Calculated properties

gas-phase dissociative electron attachment e⁻ + Se(OH)(OtBu) → Se(OH) + OtBu⁻
functional: r²SCAN-D4//ωB97X-D3(BJ)
remark: not checked against measurements
thermochemical threshold Eth(0 K): 0.66 eV

Zn2SnO4 (P4122) with a 1.56% H fraction on the O sublattice (7.7×10²⁰ cm⁻³), periodic array of neutral dopants, site beside 3 Zn and 1 Sn, at the undoped r2SCAN lattice, site symmetry 1, no spin-orbit coupling
functional: LAK on r²SCAN geometries
remark: not checked against measurements
number of free electrons donated by each dopant atom: 1

In-Zn-O in the amorphous phase (In:Zn at. ratio 1:1), O atom (bonded to 3 In and 1 Zn; 3.67 Å from the defect) at an O vacancy (charge +2; the missing O was bonded to 2 In and 2 Zn; nearest metals Zn at 2.4 Å, In at 2.5 Å, Zn at 2.7 Å, In at 2.8 Å and Zn at 2.9 Å)
functional: LAK on r²SCAN geometries
remark: such values missed their lab check; a learned potential made the glass
¹⁷O QCC (C_Q): -2.00 MHz

GaP (F-43m) with O on 1.56% of the P sites (3.9×10²⁰ cm⁻³), periodic array of neutral dopants, at the undoped r2SCAN lattice, no spin-orbit coupling
functional: TASK on r²SCAN geometries
remark: not checked against measurements
L-valley energy relative to the conduction band minimum in the undoped host: 0.232 eV
doping shift ΔEL − ΔEc of the CB valley at L relative to the band edge: 0.008 eV
height of the zone-center valley above the bottom of the conduction band in the pure host: 0.797 eV
doping-induced change in the conduction valley offset EΓ − Ec: -0.030 eV

amorphous InGaZnO_x (In/Ga/Zn molar ratio 2/1/1), O atom (bonded to 1 In and 2 Ga at 1.83 to 2.16 Å), defect-free, quenched sample 8
functional: LAK on r²SCAN geometries
remark: such values missed their lab check; a learned potential made the glass
¹⁷O QCC (C_Q): 4.21 MHz

gaseous GaMe2(CH2Ph), name: (benzyl)dimethylgallium
functional: G0W0@ωB97X-D3(BJ)//ωB97X-D3(BJ)
remark: not checked against measurements
binding energy of occupied level 8, counted from the highest, with levels of like energy grouped: 13.7 eV
binding energy of occupied level 9, counted from the highest, with levels of like energy grouped: 13.8 eV
binding energy of occupied level 10, counted from the highest, with levels of like energy grouped: 13.9 eV
binding energy of occupied level 11, counted from the highest, with levels of like energy grouped: 14.2 eV
binding energy of occupied level 12, counted from the highest, with levels of like energy grouped: 14.3 eV
binding energy of occupied level 13, counted from the highest, with levels of like energy grouped: 15.4 eV

clean (0001) surface of ruthenium, band of the rock of CH3 bonded to C (mixed with the skeletal bend at C bonded to two C and O; the higher in wavenumber of 2 such; 8 modes per cell) at the reacting site after the step Cu(acac)2 → Cu(acac)* + acac*, 1.0 nm² cell
functional: r²SCAN+rVV10
remark: such values missed their lab check in r2SCAN+rVV10; the product may have lower forms
min. harmonic freq. in the band: 969 1/cm
max. harmonic freq. in the band: 1019 1/cm

(110) face of GaAs with no preadsorbed species, etch step *GaF2 + HF(g) → *GaF2-F + H (on 1 As), where F is shared with Ga (HF splitting its H-F bond; once the site has reacted with 2 HF), 1.35 nm² cell
functional: transition-state theory on HSE06-D3(BJ)//r²SCAN+rVV10
remark: not checked against measurements; a barrierless path may exist; the molecule first splits at other atoms
log10 of the barrier-crossing rate constant in s⁻¹, from an intermediate, at 25 °C: 3.0
log10 of the barrier-crossing rate constant in s⁻¹, from an intermediate, at 250 °C: 6.9
log10 of the barrier-crossing rate constant in s⁻¹, from an intermediate, at 600 °C: 9.0

reaction Ir(C2H4)2(acac)(g) → Ir(s) + 2 CH2CO(g) + 2 C2H4(g) + 1/2 C2H2(g) + H2(g), acac: acetylacetonate
functional: rev-vdW-DF2
remark: this method missed its lab check, putting depositions too far uphill
ΔE_rxn (electronic): 4.17 eV
reaction free energy at 200 °C with each gas at 1 bar: 0.20 eV
reaction free energy at 300 °C with each gas at 1 bar: -0.51 eV
reaction free energy at 400 °C with each gas at 1 bar: -1.21 eV

beta-silicon nitride, H_i–H_i complex, net spin 1 μB at charge -1 and 0 μB at charge -2, in a metastable form at charge -1
functional: DD-r²SCAN
remark: one charge is never the lowest (negative U); the pair isn't bound at some charges; such barriers missed their lab check, and real ones can be far lower
electron capture barrier Eb (classical, CCD, initial charge state q = -1): 0.52 eV
nonradiative electron capture barrier in the Marcus approximation, charge state -1 before capture: 1.03 eV

Ga-Zn-O in the amorphous phase (Ga:Zn at. ratio 1:2), Zn atom (bonded to 4 O; 3.59 Å from the defect) at interstitial H (charge -1; as a hydroxyl; nearest metals Zn at 2.4 Å, Zn at 2.5 Å, Zn at 2.6 Å, Zn at 2.6 Å and Ga at 3.2 Å)
functional: r2SCAN
remark: such values missed their lab check; a learned potential made the glass; metals trap two of the electrons, and in HSE06 such forms are almost never as stable as charge +1; includes a lasting rearrangement of the glass
electric quadrupole interaction constant C_Q(⁶⁷Zn): -48.4 MHz
asymmetry ηQ of the quadrupole coupling tensor: 0.33

ZrSi2 (zirconium disilicide) (Cmcm, No. 63)
functional: PBEsol + non-self-consistent spin-orbit coupling on rescaled r²SCAN geometries
remark: not checked against measurements
area-normalized bulk ballistic conductance G_bal/A along [1-10] at room temperature: 0.241 ×10¹⁵ S/m²